| Crystal | Symmetry | System | Method | Remark | Result | experiment |
|---|---|---|---|---|---|---|
| Sn2Ag4SeS3Te2 | P1 | - | SevenNet-0+D3(BJ) (machine-learned potential) | - | bulk modulus B 49 GPa | - |
| Rb2NaAgTiTe4 | C222 | - | DD-r²SCANH | - | theoretical E_g^dir 2.283 eV | - |
| Pt4Ir | I4/m | -2% uniaxial strain parallel to [110] | PBEsol | - | mean atomic volume 14.7 A^3/atom | - |
| V2RbCsN4 | F-43m | - | SevenNet-0 (machine-learned potential) | - | bulk modulus B 105 GPa | - |
| CoZr2As4 | P-4m2 | - | OFR2 | - | DOS within ~0.2 eV of E_F 0.600 states/eV per atom | - |
| PbAlLa2 | Amm2 | - | HSE06 | - | DOS within ~0.2 eV of E_F 0.792 states/eV per atom; mean magnitude of the group velocity on the Fermi surface 2.792 10⁵ m/s; Voigt–Reuss–Hill shear modulus 31.18 GPa; E_Hill 78.46 GPa; ν_H 0.258; v_L (polycrystal) 3.771 km/s | - |
| ZnNiLa2C | P4/mmm | - | PBEsol | - | ΔE_f -0.23 eV per atom | - |
| ZnMg4O5 | I4/mmm | - | PBEsol+D3(BJ) | - | harmonic mean of the directional hole effective masses 0.836 m_e | - |
| alpha-silver gallium oxide | R-3m | -1% uniaxial strain parallel to [11-20] | DD-r²SCANH | - | theoretical E_g^dir 3.886 eV | unstrained AgGaO2 (β, cristobalite structure, Pna21): band gap = 2.18 eV |
| Zn3MgSe3Te | P3m1 | (11-20)-plane biaxial strain: -0.5% | r2SCAN | without LO-TO splitting | ω_max(Γ) 308 cm-1 | - |
| CaY2SnO6 | R3 | - | HSE06 | - | ΔE_f -2.97 eV per atom | - |
| CaSrCs2Br6 | Fm-3m | - | MS0 | - | electron effective mass 0.38 m_e | - |